Task: estimate the r2SCAN+rVV10 result for a gain peak (mostly the rock of CH3 bonded to N) in the infrared difference spectrum (after less before, reacting groups only, field normal to the surface, 20 cm-1 line width) of the step Zr-O-H* + Hf(NMe2)4 → Zr-O-Hf(NMe2)3* + HNMe2 (earlier: ZrCl4 binds at O-H and loses Cl as HCl, then H2O replaces the grafted group's Cl with OH, releasing HCl (three times)) on α-cristobalite SiO2(101) surface with 4.9 single silanol groups per nm² (cell area 1.6 nm²) (remark: not checked against measurements; the product may have lower forms).
Answer: IR intensity increase ΔI per cell, as one line of the same peak height 35 km/mol

Q: What does r2SCAN+rVV10 give for a gain peak (mostly the antisymmetric Si-N stretch of N bonded to Hf and two Si) in the infrared difference spectrum (after less before, reacting groups only, field normal to the surface, 20 cm-1 line width) of the step N-H* + N-Hf(NH2)3* → (N)2Hf(NH2)2* + NH3 (earlier: HfCl4 binds at N-H and loses Cl as HCl, then NH3 replaces the grafted group's Cl with NH2, releasing HCl (three times)) on β-Si3N4(0001) with 6.0 NH2 and 6.0 NH per nm² (1.5 nm² cell) (remark: not checked against measurements; the product may have lower forms)?
A: The IR intensity increase ΔI per cell, as one line of the same peak height is 36 km/mol.

Q: What does r2SCAN+rVV10 give for a gain peak (mostly the O-H stretch of OH bonded to Hf) in the infrared difference spectrum (after less before, reacting groups only, field normal to the surface, 20 cm-1 line width) of the step O-H* + O-Hf(OH)3* → (O)2Hf(OH)2* + H2O (earlier: HfCl4 binds at O-H and loses Cl as HCl, then H2O replaces the grafted group's Cl with OH, releasing HCl (three times)) on HfO2(-111) (monoclinic, hydroxylated, terminal OH 2.3/nm², bridging OH 2.3/nm²) (cell area 1.3 nm²) (remark: not checked against measurements; the product may have lower forms)?
A: The IR intensity increase ΔI per cell, as one line of the same peak height is 87 km/mol.